DFT results

According to r²SCAN, substitutional cobalt on the titanium site in anatase (TiO2) (net spin 3 μB at charge +2 and 2 μB at charge +1, in a metastable form at charge +1) (remark: the same atoms are lower as another defect; the spin is unsure; such values missed their lab check) has a Franck–Condon shift d_FC in charge state +1, from the geometry of charge state +2 of 0.93 eV.
According to r²SCAN, a silicon monovacancy paired with substitutional titanium on the silicon site in 4H-SiC (on the hexagonal site of Si and the quasi-cubic site of Si, net spin 2 μB at charge 0 and 3 μB at charge -1, in a metastable form at charge 0) (remark: the same atoms are lower as another defect; may be a broken-symmetry spin state; the spin is unsure; the pair isn't bound at some charges; such values missed their lab check) has a Franck–Condon shift d_FC in charge state 0, from the geometry of charge state -1 of 0.22 eV, a Huang–Rhys S of the final charge state 0 after a vertical transition at the geometry of charge state -1 of 2.9, a ħΩ (charge 0, 0/-1 configuration coordinate) of 60 meV, a Franck–Condon shift d_FC in charge state -1, from the geometry of charge state 0 of 0.22 eV, a Huang–Rhys S of the final charge state -1 after a vertical transition at the geometry of charge state 0 of 2.9 and a ħΩ (charge -1, 0/-1 configuration coordinate) of 61 meV.
According to DD-r²SCAN, substitutional silver on the aluminum site in alpha-Al2O3 (net spin 1 μB at charge +1 and 2 μB at charge 0) (remark: such values missed their lab check) has a Franck–Condon shift d_FC in charge state +1, from the geometry of charge state 0 of 1.10 eV, a Huang–Rhys S of the final charge state +1 after a vertical transition at the geometry of charge state 0 of 16, a ħΩ (charge +1, +1/0 configuration coordinate) of 59 meV, a Franck–Condon shift d_FC in charge state 0, from the geometry of charge state +1 of 1.26 eV, a Huang–Rhys S of the final charge state 0 after a vertical transition at the geometry of charge state +1 of 18 and a ħΩ (charge 0, +1/0 configuration coordinate) of 61 meV.
At the r²SCAN level, an interstitial hydrogen atom paired with substitutional sulfur on the oxygen site in monoclinic HfO2 (space group P21/c) (on the O site with 3 Hf neighbours at a mean 2.08 Å, net spin 1 μB at charge +2 and 0 μB at charge +1) (remark: it has rearranged away from the named sites; one charge is never the lowest (negative U); such values missed their lab check) shows a Franck–Condon shift d_FC in charge state +2, from the geometry of charge state +1 of 0.91 eV, a Huang–Rhys S of the final charge state +2 after a vertical transition at the geometry of charge state +1 of 25, a ħΩ (charge +2, +2/+1 configuration coordinate) of 29 meV, a Franck–Condon shift d_FC in charge state +1, from the geometry of charge state +2 of 1.25 eV, a Huang–Rhys S of the final charge state +1 after a vertical transition at the geometry of charge state +2 of 32 and a ħΩ (charge +1, +2/+1 configuration coordinate) of 33 meV.
At the r²SCAN level, a technetium substitutional in diamond (C) (net spin 2 μB at charge +1 and 1 μB at charge 0) (remark: such values missed their lab check) shows a Franck–Condon shift d_FC in charge state +1, from the geometry of charge state 0 of 0.04 eV, a Huang–Rhys S of the final charge state +1 after a vertical transition at the geometry of charge state 0 of 0.42, a ħΩ (charge +1, +1/0 configuration coordinate) of 96 meV, a Franck–Condon shift d_FC in charge state 0, from the geometry of charge state +1 of 0.04 eV, a Huang–Rhys S of the final charge state 0 after a vertical transition at the geometry of charge state +1 of 0.42 and a ħΩ (charge 0, +1/0 configuration coordinate) of 97 meV.
At the HSE level, a silicon monovacancy paired with substitutional phosphorus on the silicon site in alpha-quartz SiO2 (net spin 1 μB at charge 0 and 0 μB at charge -1, in a metastable form at charge -1) (remark: such values missed their lab check) shows a Franck–Condon shift d_FC in charge state 0, from the geometry of charge state -1 of 2.03 eV and a Franck–Condon shift d_FC in charge state -1, from the geometry of charge state 0 of 2.36 eV.
At the r²SCAN level, substitutional cadmium on the gallium site paired with substitutional calcium on the gallium site in alpha-GaN (net spin 1 μB at charge -1 and 0 μB at charge -2, in a metastable form at charge -2) (remark: the pair isn't bound at some charges; such values missed their lab check) shows a Franck–Condon shift d_FC in charge state -1, from the geometry of charge state -2 of 0.34 eV, a Huang–Rhys S of the final charge state -1 after a vertical transition at the geometry of charge state -2 of 9.3, a ħΩ (charge -1, -1/-2 configuration coordinate) of 26 meV, a Franck–Condon shift d_FC in charge state -2, from the geometry of charge state -1 of 0.42 eV, a Huang–Rhys S of the final charge state -2 after a vertical transition at the geometry of charge state -1 of 11 and a ħΩ (charge -2, -1/-2 configuration coordinate) of 28 meV.
At the r²SCAN level, substitutional iron on the aluminum site in rhombohedral LaAlO3 (space group R-3c) (net spin 4 μB at charge +1 and 5 μB at charge 0) (remark: such values missed their lab check) shows a Franck–Condon shift d_FC in charge state +1, from the geometry of charge state 0 of 0.92 eV, a Huang–Rhys S of the final charge state +1 after a vertical transition at the geometry of charge state 0 of 19, a ħΩ (charge +1, +1/0 configuration coordinate) of 39 meV, a Franck–Condon shift d_FC in charge state 0, from the geometry of charge state +1 of 1.17 eV, a Huang–Rhys S of the final charge state 0 after a vertical transition at the geometry of charge state +1 of 24 and a ħΩ (charge 0, +1/0 configuration coordinate) of 42 meV.
According to HISS, substitutional fluorine on the tellurium site in zinc-blende CdTe (space group F-43m) (net spin 1 μB at charge 0 and 0 μB at charge -1) (remark: one charge is never the lowest (negative U); it has rearranged away from the named sites; such values missed their lab check) has a Franck–Condon shift d_FC in charge state 0, from the geometry of charge state -1 of 0.64 eV and a Franck–Condon shift d_FC in charge state -1, from the geometry of charge state 0 of 0.96 eV.
According to HSE, a silver substitutional in Ge-I (remark: an unsure finite-size correction; unreliable, as a larger cell changes the relaxation energy greatly; this method missed its lab check on levels) has an E_rel (e⁻ capture at q = 0) of 0.15 eV.
At the HSE level, a nitrogen monovacancy paired with substitutional aluminum on the silicon site in β-Si3N4 (on the N site with 3 Si neighbours at a mean 1.73 Å, net spin 1 μB at charge +1 and 0 μB at charge 0) (remark: one charge is never the lowest (negative U); from an extrapolated curve; such values missed their lab check) shows a Franck–Condon shift d_FC in charge state +1, from the geometry of charge state 0 of 1.25 eV and a Huang–Rhys S of the final charge state +1 after a vertical transition at the geometry of charge state 0 of 34.
At the HISS level, substitutional fluorine on the oxygen site in C-type Y2O3 (net spin 0 μB at charge +1 and 1 μB at charge 0) (remark: from an extrapolated curve; such values missed their lab check) shows a Franck–Condon shift d_FC in charge state 0, from the geometry of charge state +1 of 1.40 eV and a Huang–Rhys S of the final charge state 0 after a vertical transition at the geometry of charge state +1 of 37.
At the r²SCAN level, a zinc substitutional paired with a tin substitutional in c-Si (net spin 1 μB at charge -1 and 0 μB at charge -2) (remark: such values missed their lab check) shows a Franck–Condon shift d_FC in charge state -1, from the geometry of charge state -2 of 0.11 eV, a Huang–Rhys S of the final charge state -1 after a vertical transition at the geometry of charge state -2 of 4.9, a ħΩ (charge -1, -1/-2 configuration coordinate) of 22 meV, a Franck–Condon shift d_FC in charge state -2, from the geometry of charge state -1 of 0.12 eV, a Huang–Rhys S of the final charge state -2 after a vertical transition at the geometry of charge state -1 of 4.8 and a ħΩ (charge -2, -1/-2 configuration coordinate) of 24 meV.
According to r²SCAN, substitutional manganese on the hafnium site in HfSiO4 (space group I41/amd) (net spin 4 μB at charge +1 and 3 μB at charge 0) (remark: the spin is unsure; from an extrapolated curve; such values missed their lab check) has a Franck–Condon shift d_FC in charge state +1, from the geometry of charge state 0 of 0.55 eV and a Huang–Rhys S of the final charge state +1 after a vertical transition at the geometry of charge state 0 of 12.
At the HSE level, substitutional arsenic on the oxygen site in wurtzite ZnO (net spin 0 μB at charge +5 and 1 μB at charge +4, in a metastable form at charge +5) (remark: it has rearranged away from the named sites; one charge is never the lowest (negative U); the same atoms are lower as another defect; an unsure charge correction; such values missed their lab check) shows a Franck–Condon shift d_FC in charge state +5, from the geometry of charge state +4 of 2.32 eV.
According to HSE, a silicon monovacancy paired with substitutional phosphorus on the germanium site in zinc-blende Si0.5Ge0.5 (space group F-43m) (an ordered alloy, net spin 1 μB at charge 0 and 2 μB at charge -1) (remark: the spin is unsure; such values missed their lab check) has a Franck–Condon shift d_FC in charge state 0, from the geometry of charge state -1 of 0.15 eV, a Huang–Rhys S of the final charge state 0 after a vertical transition at the geometry of charge state -1 of 16, a ħΩ (charge 0, 0/-1 configuration coordinate) of 10 meV, a Franck–Condon shift d_FC in charge state -1, from the geometry of charge state 0 of 0.18 eV, a Huang–Rhys S of the final charge state -1 after a vertical transition at the geometry of charge state 0 of 18 and a ħΩ (charge -1, 0/-1 configuration coordinate) of 10 meV.
According to r²SCAN, substitutional carbon on the aluminum site in wurtzite AlN (space group P63mc) (net spin 0 μB at charge +1 and 1 μB at charge 0) (remark: from an extrapolated curve; such values missed their lab check) has a Franck–Condon shift d_FC in charge state 0, from the geometry of charge state +1 of 2.41 eV.
According to HISS, interstitial oxygen in β-Ga2O3 (space group C2/m) (net spin 0 μB at charge 0 and 1 μB at charge -1, in a metastable form at charge 0) (remark: a lower electronic state was found; one charge is never the lowest (negative U); from an extrapolated curve; such values missed their lab check) has a Franck–Condon shift d_FC in charge state -1, from the geometry of charge state 0 of 5.44 eV.
At the HISS level, a gallium monovacancy in zinc-blende GaP (space group F-43m) (net spin 2 μB at charge -1 and 1 μB at charge -2) (remark: such values missed their lab check) shows a Franck–Condon shift d_FC in charge state -1, from the geometry of charge state -2 of 0.28 eV, a Huang–Rhys S of the final charge state -1 after a vertical transition at the geometry of charge state -2 of 16, a ħΩ (charge -1, -1/-2 configuration coordinate) of 17 meV, a Franck–Condon shift d_FC in charge state -2, from the geometry of charge state -1 of 0.36 eV, a Huang–Rhys S of the final charge state -2 after a vertical transition at the geometry of charge state -1 of 19 and a ħΩ (charge -2, -1/-2 configuration coordinate) of 18 meV.
At the DD-r²SCAN level, a magnesium monovacancy in MgO (space group Fm-3m) (net spin 2 μB at charge 0 and 1 μB at charge -1) (remark: such values missed their lab check) shows a Franck–Condon shift d_FC in charge state 0, from the geometry of charge state -1 of 1.46 eV, a Huang–Rhys S of the final charge state 0 after a vertical transition at the geometry of charge state -1 of 23, a ħΩ (charge 0, 0/-1 configuration coordinate) of 56 meV, a Franck–Condon shift d_FC in charge state -1, from the geometry of charge state 0 of 1.66 eV, a Huang–Rhys S of the final charge state -1 after a vertical transition at the geometry of charge state 0 of 24 and a ħΩ (charge -1, 0/-1 configuration coordinate) of 63 meV.
At the HSE level, Sr on Zr's site in monoclinic ZrO2 (space group P21/c) (net spin 1 μB at charge -1 and 0 μB at charge -2) (remark: one charge is never the lowest (negative U); from an extrapolated curve; such values missed their lab check) shows a Franck–Condon shift d_FC in charge state -1, from the geometry of charge state -2 of 1.29 eV and a Huang–Rhys S of the final charge state -1 after a vertical transition at the geometry of charge state -2 of 33.
According to r²SCAN, an oxygen monovacancy paired with substitutional magnesium on the indium site in c-In2O3 (on the In site with 6 O neighbours at a mean 2.19 Å, net spin 1 μB at charge +2 and 0 μB at charge +1, in a metastable form at charge +1) (remark: one charge would lose its carrier to a band; depends on the cell's size; from an extrapolated curve; such values missed their lab check) has a Franck–Condon shift d_FC in charge state +2, from the geometry of charge state +1 of 0.31 eV and a Huang–Rhys S of the final charge state +2 after a vertical transition at the geometry of charge state +1 of 7.9.
According to DD-r²SCAN, an interstitial hydrogen atom in 2H-WS2 (space group P63/mmc) (net spin 0 μB at charge +1 and 1 μB at charge 0, in a metastable form at charge +1) (remark: such values missed their lab check) has a Franck–Condon shift d_FC in charge state +1, from the geometry of charge state 0 of 0.64 eV.
According to HSE, substitutional nickel on the lanthanum site in hexagonal La2O3 (space group P-3m1) (net spin 2 μB at charge -1 and 1 μB at charge -2, in a metastable form at charge -2) (remark: it has rearranged away from the named sites; such values missed their lab check) has a Franck–Condon shift d_FC in charge state -1, from the geometry of charge state -2 of 1.40 eV and a Franck–Condon shift d_FC in charge state -2, from the geometry of charge state -1 of 1.61 eV.